Simulation summary

Within DFT-r2SCAN, the C_{i}–B_{C} center in 4H-SiC (P6_3mc) (4H polytype, charge -1, Cs symmetry, local vibrational mode: the 3rd highest of 3 found about its light atoms, in a phonon gap) (remark: its lab check passed, but had no case like this) is found to have a wave number within the harmonic approximation of 650 1/cm and an ω_harm (¹²C → ¹³C at the defect's C) of 643 1/cm. N_{i} in Si (charge 0, Cs symmetry, local vibrational mode: the highest of 4) was studied in PBEsol at r2SCAN's lattice, where its ω_harm (64-site cell, 1 k-point) equals 881 1/cm.